Computed values

[hybrid DFT (HSE06)] Te interstitial inside the layer of free-standing monolayer 2H-WTe2 (remark: the same atoms are lower as another defect; the spin is unsure; may be a broken-symmetry spin state; such sites, shapes and spins missed their lab check): net spin moment (charge 0) = 0.0 μB, net spin moment (charge -1) = 1 μB, net spin moment (charge -2) = 0.0 μB
[hybrid DFT (HSE06)] a regular Si-Si bond near the interface of SiO2 on Si(110) (model 2), 1.8 Å into the Si from interface 2, at a site bonded to 1 O + 3 Si (remark: one site in one model): net spin moment (charge state 0) = 0.00 μB, shortest distance across the vacancy, Si-Si (charge state 0) = 2.32 Å
[RPBE-D3(0) on r2SCAN+rVV10 geometries] one P atom on free-standing pristine monolayer h-BN, at the transition state for passing through (remark: bonds of the sheet break open; the guest pulls one of the sheet's atoms from its place): net spin moment = 1 μB
[hybrid DFT (HSE06)] freestanding monolayer h-BN with H substituted at the N site (remark: such sites, shapes and spins missed their lab check): net spin moment (charge +2) = 0.0 μB, distance from the H atom to its nearest neighbour, B (charge +2) = 1.49 Å, Bader charge of the H atom (charge +2) = -0.56 e, net spin moment (charge +1) = 1 μB, distance from the H atom to its nearest neighbour, B (charge +1) = 1.22 Å, Bader charge of the H atom (charge +1) = -0.62 e
[hybrid DFT (HSE06)] near-interface O vacancy in SiO2/4H-SiC(11-20), a-SiO2 side, 2.0 Å from interface 1, site with 2 Si nearest neighbors (remark: one site in one model; the carrier is trapped on other atoms nearby): net spin moment (charge state -1) = 1 μB, shortest distance across the vacancy, Si-Si (charge state -1) = 2.38 Å, largest Hirshfeld spin of one atom, on C (charge state -1) = 0.50 μB
[hybrid DFT (HSE06)] V_O with added H near the a-HfO2/a-In3GaZn2O8 interface, a-In3GaZn2O8 side of interface 1, d = 0.5 Å (remark: one site in one model; the passivant doesn't stay bonded at the defect): net spin moment (charge state +1) = 0.00 μB, length of the H atom's shortest bond, to O (charge state +1) = 0.975 Å, intrinsic atomic orbital (IAO) charge of the H atom (charge state +1) = 0.36 e
[hybrid DFT (HSE06)] N vacancy near the Si3N4/GaN interface, polar faces of GaN, a-Si3N4/GaN(000-1) N-face, interface 2, 4.0 Å into the a-Si3N4, site bonded to 3 Si (remark: one site in one model; the defect moves or rebonds away from this site): net spin moment (charge state -1) = 0.00 μB, shortest distance across the vacancy, Si-Si (charge state -1) = 2.63 Å
[hybrid DFT (HSE06)] an N dangling bond (backed by three Ga) near the interface of SiO2 on the polar faces of Al0.25Ga0.75N, 1.1 Å into the Al0.25Ga0.75N from interface 2, the N face, (000-1), of Al0.25Ga0.75N against SiO2 (remark: one site in one model): net spin moment (charge state 0) = 1 μB, length of the N atom's shortest bond, to Ga (charge state 0) = 1.911 Å, intrinsic atomic orbital (IAO) charge of the N atom (charge state 0) = -0.56 e, largest Hirshfeld spin of one atom, on N (charge state 0) = 0.76 μB
[hybrid DFT (HSE06)] V_O with added N near the a-Al2O3/a-In3GaZn2O8 interface, a-Al2O3 side of interface 2, d = 0.4 Å (remark: one site in one model): net spin moment (charge state 0) = 1 μB, length of the N atom's shortest bond, to Al (charge state 0) = 1.841 Å, intrinsic atomic orbital (IAO) charge of the N atom (charge state 0) = -0.73 e, largest Hirshfeld spin of one atom, on N (charge state 0) = 0.75 μB
[hybrid DFT (HSE06)] a Si vacancy near the interface of Si3N4 on Si(001), 2.5 Å into the Si from interface 2, at a site bonded to 4 Si (remark: one site in one model): net spin moment (charge state 0) = 0.00 μB, shortest distance across the vacancy, Si-Si (charge state 0) = 2.51 Å
[hybrid DFT (HSE06)] V_O with added N near the a-HfO2/a-InGa3Zn2O8 interface, a-HfO2 side of interface 1, d = 0.2 Å (remark: one site in one model): net spin moment (charge state -1) = 0.00 μB, length of the N atom's shortest bond, to Zn (charge state -1) = 1.917 Å, intrinsic atomic orbital (IAO) charge of the N atom (charge state -1) = -1.14 e
[hybrid DFT (HSE06)] an N vacancy near the interface of Si3N4 on the polar faces of Al0.25Ga0.75N, 2.3 Å into the amorphous Si3N4 from interface 2, the N face, (000-1), of Al0.25Ga0.75N against Si3N4, at a site bonded to 3 Si (remark: one site in one model; the defect moves or rebonds away from this site): net spin moment (charge state -3) = 0.00 μB, shortest distance across the vacancy, Si-Si (charge state -3) = 2.55 Å
[hybrid DFT (HSE06)] H interstitial near the amorphous Al2O3/amorphous InGaZnO4 interface, distance to interface 2 = 0.1 Å, in a-Al2O3, CN(O) = 1 at q = +1, CN(Ga) = 1 at q = -1 (remark: one site in one model; the H stays a proton, with its electrons on the stack's own atoms): net spin moment (charge state 0) = 1 μB, length of the H atom's shortest bond, to O (charge state 0) = 0.988 Å, intrinsic atomic orbital (IAO) charge of the H atom (charge state 0) = 0.31 e, largest Hirshfeld spin of one atom, on Ga (charge state 0) = 0.37 μB
[hybrid DFT (HSE06)] Ru_Mo+V_S defect complex in free-standing 2H-MoS2 single layer (remark: may be a broken-symmetry spin state; such sites, shapes and spins missed their lab check): net spin moment (charge 0) = 0.0 μB
[hybrid DFT (HSE06)] Ti_ad on free-standing ML β-As (remark: such sites, shapes and spins missed their lab check): net spin moment (charge -1) = 1 μB, distance from the Ti atom to its nearest neighbour, As (charge -1) = 2.37 Å, Bader charge of the Ti atom (charge -1) = 1.38 e
[hybrid DFT (HSE06)] missing O atom near the interface of amorphous Al2O3 with amorphous InGa3Zn2O8, d = 2.4 Å from interface 1 into a-InGa3Zn2O8, first shell 2 Ga / 2 Zn (remark: one site in one model): net spin moment (charge state +1) = 1 μB, shortest distance across the vacancy, Ga-Zn (charge state +1) = 2.77 Å, largest Hirshfeld spin of one atom, on Ga (charge state +1) = 0.39 μB
[hybrid DFT (HSE06)] an O vacancy near the interface of amorphous Al2O3 on amorphous SiO2, 4.4 Å into the amorphous Al2O3 from interface 1, at a site bonded to 3 Al (remark: one site in one model): net spin moment (charge state -1) = 1 μB, shortest distance across the vacancy, Al-Al (charge state -1) = 2.56 Å, largest Hirshfeld spin of one atom, on Al (charge state -1) = 0.22 μB
[hybrid DFT (HSE06)] missing O atom near the interface of amorphous Al2O3 with amorphous InGaZn4O7, a-Al2O3 side, 1.9 Å from interface 1, site with 4 Al nearest neighbors (remark: one site in one model): net spin moment (charge state +2) = 0.00 μB, shortest distance across the vacancy, Al-Al (charge state +2) = 2.64 Å
[hybrid DFT (HSE06)] an O vacancy near the interface of SiO2 on GaN(1-100), 4.3 Å into the amorphous SiO2 from interface 2, at a site bonded to 2 Si (remark: one site in one model): net spin moment (charge state +2) = 0.00 μB, shortest distance across the vacancy, Si-Si (charge state +2) = 5.37 Å
[hybrid DFT (HSE06)] W-for-Mo substitution in a suspended 2H Janus MoSSe monolayer (remark: such sites, shapes and spins missed their lab check): net spin moment (charge 0) = 0.0 μB, distance from the W atom to its nearest neighbour, S (charge 0) = 2.39 Å, Bader charge of the W atom (charge 0) = 1.36 e
[hybrid DFT (HSE06)] dangling bond on a Si atom back-bonded to three Si, near the interface between SiO2 and Si-strained Si0.75Ge0.25(001), distance from interface 2 into the Si0.75Ge0.25: 0.8 Å (remark: one site in one model): net spin moment (charge state +1) = 0.00 μB, length of the Si atom's shortest bond, to Si (charge state +1) = 2.31 Å, intrinsic atomic orbital (IAO) charge of the Si atom (charge state +1) = 0.24 e
[hybrid DFT (HSE06)] O vacancy with 2 N in place of 2 O beside it near the interface of amorphous Al2O3 on bixbyite In2O3(001), a-Al2O3 side of interface 1, d = 0.1 Å (remark: one site in one model): net spin moment (charge state 0) = 0.00 μB
[hybrid DFT (HSE06)] an adatom of Ge on free-standing monolayer GeSe (puckered) (remark: the same atoms are lower as another defect; such sites, shapes and spins missed their lab check): net spin moment (charge +2) = 0.0 μB, net spin moment (charge +1) = 1 μB, net spin moment (charge 0) = 0.0 μB, net spin moment (charge -1) = 1 μB, net spin moment (charge -2) = 0.0 μB
[hybrid DFT (HSE06)] an adatom of Ti on free-standing monolayer InSe (remark: the spin is unsure; such sites, shapes and spins missed their lab check): net spin moment (charge 0) = 2 μB
[hybrid DFT (HSE06)] substitutional Nb on the W site with an adjacent H adatom in freestanding single-layer 2H-WS2 (remark: the same atoms are lower as another defect; such sites, shapes and spins missed their lab check): net spin moment (charge 0) = 0.0 μB, distance from the Nb atom to its nearest neighbour, S (charge 0) = 2.43 Å, Bader charge of the Nb atom (charge 0) = 1.65 e, distance from the H atom to its nearest neighbour, S (charge 0) = 1.35 Å, height of the H atom above the sheet's outer atomic plane (charge 0) = 1.25 Å, Bader charge of the H atom (charge 0) = 0.08 e
[hybrid DFT (HSE06)] O vacancy with an extra NH near the interface between amorphous InGaZnO4 and its amorphous SiO2 overlayer (structural model 2), a-SiO2 side of interface 2, d = 5.7 Å (remark: one site in one model): net spin moment (charge state 0) = 0.00 μB
[hybrid DFT (HSE06)] N on S's site in free-standing monolayer 1T-ZrS2 (remark: such sites, shapes and spins missed their lab check): net spin moment (charge -1) = 0.0 μB, distance from the N atom to its nearest neighbour, Zr (charge -1) = 2.04 Å, Bader charge of the N atom (charge -1) = -1.60 e
[hybrid DFT (HSE06)] an adatom of Bi on free-standing monolayer 1T-HfSe2 (remark: such sites, shapes and spins missed their lab check): net spin moment (charge -1) = 0.0 μB, distance from the Bi atom to its nearest neighbour, Se (charge -1) = 2.75 Å, height of the Bi atom above the sheet's outer atomic plane (charge -1) = 1.27 Å, Bader charge of the Bi atom (charge -1) = 0.11 e
[hybrid DFT (HSE06)] Si dangling-bond defect backed by Ge, O and Si, one each, near the interface of HfO2/SiO2 on Si0.75Ge0.25(001) strained to Si, 0.6 Å deep in Si0.75Ge0.25, from interface 1 at its top (001) face bordering SiO2 (remark: one site in one model): net spin moment (charge state 0) = 1 μB, length of the Si atom's shortest bond, to O (charge state 0) = 1.659 Å, intrinsic atomic orbital (IAO) charge of the Si atom (charge state 0) = 0.54 e, largest Hirshfeld spin of one atom, on Si (charge state 0) = 0.55 μB
[hybrid DFT (HSE06)] Si dangling bond (backed by two Si and one O) with P in place of the Si near the interface of La-doped HfO2/SiO2 on Si(001), bottom interface Si(001)/SiO2, no. 4, 0.4 Å on the Si side (remark: one site in one model): net spin moment (charge state -2) = 0.00 μB, length of the P atom's shortest bond, to Si (charge state -2) = 2.213 Å, intrinsic atomic orbital (IAO) charge of the P atom (charge state -2) = -0.46 e
[hybrid DFT (HSE06)] interstitial O near the orthorhombic HfO2(100)/amorphous SiO2 interface, site in a-SiO2 at 6.2 Å from interface no. 2, coordinated by 2 Si in the 0 state and by 2 Si in the -2 state (remark: one site in one model; its depth differs with its charge): net spin moment (charge state -2) = 0.00 μB, length of the O atom's shortest bond, to Si (charge state -2) = 1.599 Å, intrinsic atomic orbital (IAO) charge of the O atom (charge state -2) = -0.92 e
[hybrid DFT (HSE06)] Zn_Ga point defect in suspended monolayer GaSe (remark: such sites, shapes and spins missed their lab check): net spin moment (charge -1) = 0.0 μB, distance from the Zn atom to its nearest neighbour, Ga (charge -1) = 2.44 Å, Bader charge of the Zn atom (charge -1) = 0.60 e